[r²SCAN] Ni4PdCu in C2/m: elastic constant (C11) = 284 GPa, elastic constant (C12) = 170 GPa, elastic constant (C13) = 123 GPa, elastic constant (C22) = 257 GPa, elastic constant (C23) = 168 GPa, elastic constant (C33) = 296 GPa